r2SCAN, contact part predicts that Li4Fe3VO8 in R-3m, no. 166 (element: Fe) has a Fe contact hyperfine field B_c of 25.2 T.
r2SCAN, contact part predicts that Li2FeO3 in C2, no. 5 (element: Fe) has a Fe contact hyperfine field B_c of 30.2 T.
r2SCAN, contact part predicts that TiNbFe4 in F-43m (element: Fe) has a Fe contact hyperfine field B_c of 14.5 T.
r2SCAN, contact part predicts that Fe2SiO6 in P312, no. 149 (element: Fe) has a Fe contact hyperfine field B_c of 27.7 T.
r2SCAN, contact part predicts that Fe3O3(OH)2 in P21/m, no. 11 (element: Fe) has a Fe contact hyperfine field B_c of 27.5 T.